Simulation summary

beta-gallium monosulfide
functional: r2SCAN+rVV10
S NQCC (absolute value): 9.51 MHz
highest pure quadrupole resonance frequency of sulfur: 4.76 MHz

TaMo2Fe9 (space group R-3m)
functional: r2SCAN meta-GGA
Mo NQCC (absolute value): 1.97 MHz
highest pure quadrupole resonance frequency of molybdenum: 0.592 MHz

Ga₂PdSc₈ (space group C2/m)
functional: r2SCAN meta-GGA
Ga NQCC (absolute value): 15.7 MHz
highest pure quadrupole resonance frequency of gallium: 7.94 MHz

F₅K₂NbO (space group I4)
functional: r2SCAN meta-GGA
Nb NQCC (absolute value): 74.1 MHz
highest pure quadrupole resonance frequency of niobium: 12.4 MHz
electric field gradient V_zz at O: -5.40 ×10²¹ V/m²
EFG asymmetry parameter η at the O site: 0.00
O NQCC (absolute value): 3.34 MHz
highest pure quadrupole resonance frequency of oxygen: 1.00 MHz

AlIn₂Mg (space group P4mm)
functional: r2SCAN meta-GGA
Al NQCC (absolute value): 1.38 MHz
highest pure quadrupole resonance frequency of aluminum: 0.413 MHz

KCa2BiCl8 (space group P2/m)
functional: r2SCAN+rVV10
Ca NQCC (absolute value): 1.09 MHz
highest pure quadrupole resonance frequency of calcium: 0.213 MHz
electric field gradient V_zz at Bi: 14.7 ×10²¹ V/m²
EFG asymmetry parameter η at the Bi site: 0.24
Bi NQCC (absolute value): 150 MHz
highest pure quadrupole resonance frequency of bismuth: 24.9 MHz

MgS₃Zn₂ (space group Imm2)
functional: r2SCAN meta-GGA
Zn NQCC (absolute value): 0.998 MHz
highest pure quadrupole resonance frequency of zinc: 0.272 MHz

Au5Ga2Ge2 (space group C2/m)
functional: r2SCAN meta-GGA
Ge NQCC (absolute value): 27.2 MHz
highest pure quadrupole resonance frequency of germanium: 4.53 MHz